Simulation summary

r2SCAN+rVV10 gives a rearranged form of amorphous Al2O3 with OH, after adsorbing 1.8 HCl per nm² (1.11 nm² cell) (remark: a rebuilt layer, which a real surface needn't reach; one patch of a glass that a learned potential made) a Bader charge state (average net charge) of newly added Cl attached to 1 Al of -0.84 e and an average Cl–Al distance for added Cl with 1 bonded Al neighbours of 2.170 Å.

r2SCAN+rVV10 predicts that a rearranged form of hydroxylated hexagonal La2O3(0001), with OH, after replacing 5.0 OH per nm² by F (1.20 nm² cell) has a Bader charge state (average net charge) of newly added F attached to 3 La of -0.82 e and an average F–La distance for added F with 3 bonded La neighbours of 2.481 Å.

r2SCAN+rVV10 predicts that a-SiO2 with surface OH (rearranged structure) after OH → F exchange at 1.4 sites/nm² (A = 1.45 nm² per surface cell) (remark: one patch of a glass that a learned potential made) has a Bader charge state (average net charge) of newly added F attached to 1 Si of -0.86 e and an average F–Si distance for added F with 1 bonded Si neighbours of 1.568 Å.

r2SCAN+rVV10 gives anatase TiO2(101) with 7.8 HBr per nm² adsorbed on the clean surface (A = 1.16 nm² per surface cell) (remark: a rebuilt layer, which a real surface needn't reach) a Bader charge state (average net charge) of newly added Br attached to 1 Ti of -0.51 e and an average Br–Ti distance for added Br with 1 bonded Ti neighbours of 2.460 Å.

r2SCAN+rVV10 gives Si0.5Ge0.5(100)-(2×1), with one H on each dimer atom, after adsorbing 1.6 HF per nm² (1.23 nm² cell) (remark: a rebuilt layer, which a real surface needn't reach; one random arrangement of the alloy) a Bader charge state (average net charge) of newly added H attached to 1 Si of -0.67 e and an average H–Si distance for added H with 1 bonded Si neighbours of 1.494 Å.

r2SCAN+rVV10 predicts that Pt(111) slab, initially bare, with H surface coverage of 22.5 atoms per square nanometre (A = 0.80 nm² per surface cell) (remark: a rebuilt layer, which a real surface needn't reach; r2SCAN+rVV10's magnetism here may be an artefact) has a Bader charge state (average net charge) of newly added H attached to 1 Pt of 0.01 e and an average H–Pt distance for added H with 1 bonded Pt neighbours of 1.549 Å.

r2SCAN+rVV10 predicts that OH/H-terminated Si(100)-(2×1), one OH and one H per dimer with the OH all on one side of the row, with 1.7 OH per nm² replaced by Cl (A = 1.18 nm² per surface cell) has a Bader charge state (average net charge) of newly added Cl attached to 1 Si of -0.78 e and an average Cl–Si distance for added Cl with 1 bonded Si neighbours of 2.100 Å.

r2SCAN+rVV10 gives the pristine monoclinic HfO2(-111) slab after adding 10.7 HCl per nm² as adsorbate (A = 1.31 nm² per surface cell) (remark: a rebuilt layer, which a real surface needn't reach) a Bader charge state (average net charge) of newly added Cl attached to 1 Hf of -0.66 e and an average Cl–Hf distance for added Cl with 1 bonded Hf neighbours of 2.456 Å.

r2SCAN+rVV10 predicts that fluorinated monoclinic-phase ZrO2(-111) in a rearranged configuration carrying F, with O atoms replaced at an areal density of 0.8 nm⁻², each by 2 F (A = 1.33 nm² per surface cell) (remark: a rebuilt layer, which a real surface needn't reach) has a Bader charge state (average net charge) of newly added F attached to 2 Zr of -0.75 e and an average F–Zr distance for added F with 2 bonded Zr neighbours of 2.123 Å.

r2SCAN+rVV10 predicts that initially bare C-type (bixbyite) Y2O3(111) after HCl adsorption to a surface coverage of 9.3 per square nanometer (A = 1.94 nm² per surface cell) (remark: a rebuilt layer, which a real surface needn't reach) has a Bader charge state (average net charge) of newly added Cl attached to 2 Y of -0.76 e and an average Cl–Y distance for added Cl with 2 bonded Y neighbours of 2.745 Å.

r2SCAN+rVV10 predicts that Cu(110) slab, initially bare, with H surface coverage of 16.7 atoms per square nanometre (A = 0.72 nm² per surface cell) (remark: a rebuilt layer, which a real surface needn't reach) has a Bader charge state (average net charge) of newly added H attached to 3 Cu of -0.30 e and an average H–Cu distance for added H with 3 bonded Cu neighbours of 1.718 Å.

r2SCAN+rVV10 gives initially clean GaN(10-10) with 9.1 adsorbed HCl molecules per nm² (A = 0.99 nm² per surface cell) (remark: a rebuilt layer, which a real surface needn't reach) a Bader charge state (average net charge) of newly added H attached to 1 N of 0.43 e and an average H–N distance for added H with 1 bonded N neighbours of 1.032 Å.

r2SCAN+rVV10 gives HF-adsorbed Ge(100) (θ = 1.6 HF/nm², clean starting surface: p(2×2), buckled dimers) (A = 1.28 nm² per surface cell) a Bader charge state (average net charge) of newly added H attached to 1 Ge of -0.28 e and an average H–Ge distance for added H with 1 bonded Ge neighbours of 1.534 Å.

r2SCAN+rVV10 gives initially bare amorphous InGaZnO4, after replacing 7.7 O per nm² by 2 F each (1.16 nm² cell) (remark: a rebuilt layer, which a real surface needn't reach; one patch of a glass that a learned potential made) a mean Bader charge (added F bonded to 1 Ga and 1 Zn) of -0.75 e, a mean F-Zn bond length (added F bonded to 1 Ga and 1 Zn) of 2.028 Å and a mean F-Ga bond length (added F bonded to 1 Ga and 1 Zn) of 1.849 Å.

r2SCAN+rVV10 predicts that initially clean InP(110) with 8.2 adsorbed HCl molecules per nm² (A = 1.47 nm² per surface cell) (remark: a rebuilt layer, which a real surface needn't reach) has a Bader charge state (average net charge) of newly added Cl attached to 1 In of -0.61 e and an average Cl–In distance for added Cl with 1 bonded In neighbours of 2.365 Å.

r2SCAN+rVV10 predicts that Al(110) slab, initially bare, with Cl surface coverage of 4.4 atoms per square nanometre (A = 0.90 nm² per surface cell) has a Bader charge state (average net charge) of newly added Cl attached to 2 Al of -0.88 e and an average Cl–Al distance for added Cl with 2 bonded Al neighbours of 2.359 Å.